Calculated properties

compound  space group  case  functional  remark  isotropic hyperfine interaction parameter for tantalum-181 [MHz]
HfO2  Pca21  Ta on Hf's site next to interstitial H, charge -1, spin 1/2, about C1 symmetry, nucleus: Ta with 1 H at 1.82 Å and 7 O at 2.02 to 2.73 Å, part of the defect and with the most spin  PBEsol on HSE06 geometries  transition-metal guests' couplings missed their lab check; much of the isotropic part may be the PAW potential's error; the PAW potential made test molecules' isotropic parts too large; the electron may be partly the host's own; the orbital term is left out, and may be large; the isotropic part lacks core polarization  -165